Simulation summary

crystal & case & method & result \\
\hline
h-BN-like AlN with 8.33% In substitution on the cation sublattice, layers constrained to be planar & clamped to the wurtzite phase's (0001) plane at +3% biaxial strain, one quasi-random Al44In4N48 cell & r2SCAN+rVV10 & average AIM (Bader) charge of Al 2.52 e; average AIM (Bader) charge of In 1.66 e; average AIM (Bader) charge of N -2.45 e \\
h-BN-like Al0.67Sc0.33N with 8.33% La substitution on the cation sublattice, layers constrained to be planar & clamped to the wurtzite phase's (0001) plane at +2% biaxial strain, one quasi-random Al28Sc16La4N48 cell & r2SCAN+rVV10 & average AIM (Bader) charge of Al 2.50 e; average AIM (Bader) charge of Sc 1.86 e; average AIM (Bader) charge of La 1.74 e; average AIM (Bader) charge of N -2.23 e \\